Simulation summary

hexagonal titanium(II) oxide (TiO) in P-62m, Fe on the Ti site (6-fold site), site fraction 1/18
functional: r²SCAN
remark: doubtful: the average over energy may be far from the value at the Fermi level itself, and can even change the other way
N(E) within ~0.4 eV of E_F: 0.166 states/eV per atom

rhombohedral Sc4Pt3Ag intermetallic in R-3m, neutral H interstitial, 32-atom supercell
functional: r2SCAN+SOC
N(E) within ~0.4 eV of E_F: 0.582 states/eV per atom

Au2Cu3InSn6 in P-3m1, neutral Sn vacancy (site 2 of 3), 36-atom cell
functional: r2SCAN+SOC
N(E) within ~0.4 eV of E_F: 0.382 states/eV per atom

orthorhombic TiMoNi2Al4 intermetallic in Pmm2
functional: OFR2
N(E) within ~0.4 eV of E_F: 0.654 states/eV per atom

trigonal Sc3CoAl3Sn2 intermetallic in P31m
functional: r2SCAN+SOC
N(E) within ~0.4 eV of E_F: 0.419 states/eV per atom

tetragonal tantalum boride Ta3B2 in P4/mbm
functional: HISS
N(E) within ~0.4 eV of E_F: 0.200 states/eV per atom

orthorhombic In3GeO6 in Cmc2_1
functional: LAK
N(E) within ~0.4 eV of E_F: 0.106 states/eV per atom

Sc2HfB6 in P6/mmm, neutral Hf-on-Sc antisite, 27-atom cell
functional: PBEsol
N(E) within ~0.4 eV of E_F: 0.225 states/eV per atom

Pt2Se3Te in P2/m, neutral Se vacancy (site 3 of 3), 24-atom cell
functional: SCAN+rVV10
N(E) within ~0.4 eV of E_F: 0.293 states/eV per atom

monoclinic vanadium nickel silicide V2NiSi2 in C2/m, Fe on the Ni site, site fraction 1/6
functional: LDA
N(E) within ~0.4 eV of E_F: 0.728 states/eV per atom

LaCo2 in Fd-3m, Rh substituting for Co, 25% Rh
functional: LDA
N(E) within ~0.4 eV of E_F: 1.176 states/eV per atom
spin polarization ratio near the Fermi energy: -38.48 %
net spin magnetisation per cell: 1.556 μ_B
highest spin magnetic moment among all atomic sites: 0.634 μ_B

rhombohedral Pt3Cu4 intermetallic in R3, Co on the Cu site (site 1 of 2), site fraction 1/16
functional: r2SCAN+rVV10
N(E) within ~0.4 eV of E_F: 0.614 states/eV per atom
spin polarization ratio near the Fermi energy: -7.71 %
net spin magnetisation per cell: 2.946 μ_B
highest spin magnetic moment among all atomic sites: 2.126 μ_B

Ni8Ge3Si in Imm2, neutral Ni vacancy (site 1 of 5), 36-atom cell
functional: HSE06
N(E) within ~0.4 eV of E_F: 0.379 states/eV per atom

Co3Si in P63/mmc, Rh substituting for Co, 1 in 18
functional: r²SCAN
N(E) within ~0.4 eV of E_F: 1.056 states/eV per atom

PtGaSi in F-43m
functional: r2SCAN+SOC
remark: doubtful
N(E) within ~0.4 eV of E_F: 0.341 states/eV per atom

triclinic CaAg11Zn intermetallic in P-1
functional: BEEF-vdW
N(E) within ~0.4 eV of E_F: 0.311 states/eV per atom